Calculated properties

HISS predicts that VCu₇ in Fm3̄m (remark: without LO-TO splitting) has a maximum zone-center phonon frequency (no LO-TO splitting) of 273 cm⁻¹.

HSE06 gives HfFe₄Ag in F4̄3m (remark: without LO-TO splitting) a maximum zone-center phonon frequency (no LO-TO splitting) of 343 cm⁻¹.

SevenNet-0 (machine-learned potential) predicts that Ag₉Au in P4/m (remark: without LO-TO splitting) has a maximum zone-center phonon frequency (no LO-TO splitting) of 144 cm⁻¹.

PBEsol gives VAu₂ in Immm (remark: not the ground state; without LO-TO splitting) a maximum zone-center phonon frequency (no LO-TO splitting) of 203 cm⁻¹.

BEEF-vdW predicts that Na₂CdSTe in P3m1 (remark: without LO-TO splitting) has a maximum zone-center phonon frequency (no LO-TO splitting) of 245 cm⁻¹.

PET-OMat-S (machine-learned potential) predicts that Fe₅Pt₄Ni in P4/mmm (remark: without LO-TO splitting) has a maximum zone-center phonon frequency (no LO-TO splitting) of 288 cm⁻¹.

SevenNet-0 (machine-learned potential) gives BaNi₂Ga₅ in Immm (remark: without LO-TO splitting) a maximum zone-center phonon frequency (no LO-TO splitting) of 275 cm⁻¹.

PET-OMAD-S (machine-learned potential) predicts that AlPS₂ in P2/c (remark: without LO-TO splitting) has a maximum zone-center phonon frequency (no LO-TO splitting) of 433 cm⁻¹.

MACE-MPA-0 (machine-learned potential) gives Mo₂Co₄PtGeSi₄ in I4mm (remark: without LO-TO splitting) a maximum zone-center phonon frequency (no LO-TO splitting) of 399 cm⁻¹.

PET-MAD-S 1.6 (machine-learned potential) predicts that ordered In₀.₅Ga₀.₅Bi in C2/m (remark: without LO-TO splitting) has a maximum zone-center phonon frequency (no LO-TO splitting) of 163 cm⁻¹.

SevenNet-0 (machine-learned potential) gives Hf₄NbC₃N₂ in R3̄m (remark: without LO-TO splitting) a maximum zone-center phonon frequency (no LO-TO splitting) of 609 cm⁻¹.

MACE-MPA-0 (machine-learned potential) gives Pd₂AuCoSn₄ in P3̄m1 (remark: without LO-TO splitting) a maximum zone-center phonon frequency (no LO-TO splitting) of 192 cm⁻¹.